First-principles data

We ran r2SCAN ΔSCF on r2SCAN+rVV10 geometries on a C atom (in C4H12NOSi; bonded to 2 H, N and C; one of 2 alike) of the adsorbed product of the step O-SiH2(NEt2)* + N2O → O-SiH(NEt2)(OH)* + N2 (earlier: SiH2(NEt2)2 binds at O-H and loses NEt2 as HNEt2) on α-cristobalite SiO₂(101) with 4.9 Q³ silanols/nm² (areal coverage of 0.61 per square nanometer) (remark: not checked against measurements; the product may have lower forms) and found that its core-level C 1s binding-energy shift (relative to C bonded to 2 H, N and C in gaseous SiH2(NEt2)2) is -0.21 eV, its initial-state part of the C 1s shift (relative to C bonded to 2 H, N and C in gaseous SiH2(NEt2)2) is 0.39 eV and its final-state (screening) part of the C 1s shift (relative to C bonded to 2 H, N and C in gaseous SiH2(NEt2)2) is -0.60 eV. When a C atom (bonded to 3 H and N; one of 4 alike) of intact adsorbed Zr(NEtMe)4 on hydroxylated alpha-phase Al₂O₃ (0001) with 15.3 × 10¹⁴ bridging OH groups per cm² (areal coverage of 0.73 per square nanometer) is calculated with HSE06 ΔSCF on r2SCAN+rVV10 geometries (remark: not checked against measurements), the C 1s photoemission binding-energy shift ΔE_b from the C site bonded to 3 H and N in an isolated TEMAZr molecule is -1.19 eV. We ran r2SCAN ΔSCF on substitutional Sb in diamond (carbon) (charge +1, atom: C with 3 C at 1.51 Å and 1 Sb at 1.87 Å, 1.9 Å from the defect) (remark: such values missed their lab check) and found that its binding-energy shift of the C 1s photoemission peak from its position in the defect-free material is 0.18 eV, its initial-state component of the carbon 1s XPS chemical shift, referenced to the defect-free host is 0.39 eV and its final-state relaxation contribution to the C 1s BE shift from the perfect-lattice value is -0.21 eV. When a C atom (bonded to 3 H and Si; C-Si 1.87 Å) of intact adsorbed SiMe3(NMe2) on Ru(0001) with one hcp-bound O atom per four top-layer Ru atoms (2×2 periodicity) (areal coverage of 0.99 per square nanometer) is calculated with RPBE ΔSCF on r2SCAN+rVV10 geometries (remark: not checked against measurements), the C 1s core-level shift vs. C bound to 3 H and Si in gas-phase DMATMS after adding the work function of the adsorbate-free surface is -0.85 eV. When a C atom (bonded to 3 H and C; one of 6 alike) of intact adsorbed SiH2(NHtBu)2 on hydroxylated monoclinic HfO₂(-111) surface (2.3 terminal OH/nm², 2.3 bridging OH/nm²) (areal coverage of 0.76 per square nanometer) is calculated with PBEsol ΔSCF on r2SCAN+rVV10 geometries (remark: not checked against measurements), the core-level C 1s binding-energy shift (relative to C bonded to 3 H and C in gaseous SiH2(NHtBu)2) is -0.78 eV. We ran PBEsol ΔSCF on HSE06 geometries on a C atom (bonded to 1 C at 1.52 Å and 3 Si at 1.95 to 2.01 Å; 1.5 Å from the defect's centre; 1.3 Å into the 4H-SiC from the interface at the Si face (0001) of 4H-SiC) at a C dangling bond (backed by three C, a C on a Si site of the top layer) (charge +1; 1.2 Å into the 4H-SiC from the interface at the Si face (0001) of 4H-SiC) in a stack of SiO₂ on the {0001} faces of 4H-SiC (structural model 4) (remark: atoms' shifts narrowly missed their lab check; one small model of the interface) and found that its C 1s core-level shift (CLS) referenced to the same atom in the defect-free cell is 0.87 eV, its initial-state component of the C 1s CLS vs. the same atom in the defect-free cell is 1.02 eV and its contribution of final-state screening to the carbon 1s XPS shift compared with the same atom without the defect is -0.15 eV. When a C atom (in C2H4; bonded to 2 H and C, and to Si of the surface; one of 2 alike) of reacted C2H4 (inserted into a surface Si-Si bond) on Si(100)-(2×1) with every dimer capped by one OH and one H, the OH groups aligned on one side of the row (areal coverage of 0.85 per square nanometer) is calculated with HSE06 ΔSCF on r2SCAN+rVV10 geometries (remark: not checked against measurements; other products may be lower), the C 1s binding energy shift relative to C bonded to 2 H and C in gas-phase C₂H₄ is -2.23 eV. When a C atom (in CO; bonded to O, and to 3 Mo of the surface) of reacted COS (split into CO (on Mo) and S (on Mo)) on clean Mo(110) (areal coverage of 0.89 per square nanometer) is calculated with RPBE ΔSCF on r2SCAN+rVV10 geometries (remark: not checked against measurements; other products may be lower), the binding-energy shift ΔE_b of the C 1s photoemission peak after adding the work function of the surface without adsorbates, taking C attached to O and S in gas-phase COS as zero is -5.89 eV. We ran RPBE ΔSCF on r2SCAN+rVV10 geometries on a C atom (bonded to 3 H and N; C-N 1.46 Å; one of 8 alike) of intact adsorbed Ta(NMe2)5 on 0.25 ML O(fcc)/Ir(111)-(2×2) (areal coverage of 0.98 per square nanometer) (remark: not checked against measurements; at best metastable, as a reacted form is lower) and found that its C 1s binding energy plus the adsorbate-free surface's work function, minus the 1s binding energy of C bonded to 3 H and N in gas-phase Ta(NMe2)5 is 0.31 eV. When a C atom (bonded to 3 H and C) of intact adsorbed HNEtMe on bare NiAl(110) (coverage 1.08 per nm²) is calculated with r2SCAN ΔSCF on r2SCAN+rVV10 geometries (remark: not checked against measurements; the hole is probably overscreened in this small cell; a charge-transfer final state, so the main line may lie higher), the core-level C 1s binding-energy shift (relative to C bonded to 3 H and C in gaseous HNEtMe, after adding the adsorbate-free surface's work function) is 0.29 eV and the final-state (screening) part of the C 1s shift (relative to C bonded to 3 H and C in gaseous HNEtMe, after adding the adsorbate-free surface's work function) is -1.33 eV. When a C atom (bonded to O and 2 C, and to O of the surface) of intact adsorbed hexafluoroacetylacetone (enol) on pristine am-InGaZnO₄ surface (areal coverage of 0.86 per square nanometer) is calculated with HSE06 ΔSCF on r2SCAN+rVV10 geometries (remark: not checked against measurements; one small patch, and a learned potential made the glass; at best metastable, as a reacted form is lower; a bond of the surface opens), the C 1s ΔBE (ref. C in gas-phase hfacH, bonded to O and 2 C, bonds to non-H atoms 1.31, 1.36 and 1.52 Å) is 0.36 eV. We ran r2SCAN ΔSCF on r2SCAN+rVV10 geometries on a C atom (bonded to O, and to Ru of the surface) of intact adsorbed CO on bare RuAl(110) surface (areal coverage of 1.00 per square nanometer) (remark: not checked against measurements) and found that its C 1s binding energy shift relative to C bonded to O in gas-phase CO (work function of the adsorbate-free surface added) is -5.97 eV, its initial-state contribution to the carbon 1s chemical shift from carbon bonded to oxygen in CO vapour, corrected by adding the adsorbate-free substrate's work function is -0.10 eV and its C 1s final-state shift (screening part only) vs. O-bonded C in CO(g), after adding the adsorbate-free surface work function is -5.87 eV. When a C atom (bonded to 2 H, C and I) of intact adsorbed EtI on clean Cu(111) (areal coverage of 1.14 per square nanometer) is calculated with RPBE ΔSCF on r2SCAN+rVV10 geometries (remark: not checked against measurements), the core-level C 1s binding-energy shift (relative to C bonded to 2 H, C and I in gaseous EtI, after adding the adsorbate-free surface's work function) is -2.59 eV. We ran r2SCAN ΔSCF on r2SCAN+rVV10 geometries on a C atom (in C6H10; bonded to 2 H and 2 C; one of 2 alike) of reacted 3-hexyne (inserted into a surface Si-N bond) on amorphous Si₃N₄ surface with 4.3 NH₂ and 4.3 NH groups per nm² (areal coverage of 0.86 per square nanometer) (remark: not checked against measurements; one small patch, and a learned potential made the glass; the surface is metastable, as it has a lower form; other products may be lower) and found that its core-level C 1s binding-energy shift (relative to C bonded to 2 H and 2 C in gaseous hexyne) is -2.25 eV, its initial-state part of the C 1s shift (relative to C bonded to 2 H and 2 C in gaseous hexyne) is -0.83 eV and its final-state (screening) part of the C 1s shift (relative to C bonded to 2 H and 2 C in gaseous hexyne) is -1.42 eV. When a C atom (in C4F4; bonded to 2 F and C, and to O of the surface) of reacted hexafluorobutadiene (split into C4F4 (on O and Zr) and 2 × F (on Zr)) on clean monoclinic ZrO₂(-111) surface (areal coverage of 0.75 per square nanometer) is calculated with HSE06 ΔSCF on r2SCAN+rVV10 geometries (remark: not checked against measurements; other products may be lower), the C 1s binding energy shift relative to C bonded to 2 F and C in gas-phase C₄F₆ is 0.13 eV. We ran PBEsol ΔSCF on r2SCAN+rVV10 geometries on a C atom (in C4F6; bonded to F and 2 C; one of 2 alike) of reacted octafluorocyclobutane (split into C4F6 (on Ti) and 2 × F (on Ti)) on bare TiN(100) surface (areal coverage of 0.86 per square nanometer) (remark: not checked against measurements; other products may be lower; a charge-transfer final state, so the main line may lie higher) and found that its core-level C 1s binding-energy shift (relative to C bonded to 2 F and 2 C in gaseous C4F8, after adding the adsorbate-free surface's work function) is -6.26 eV.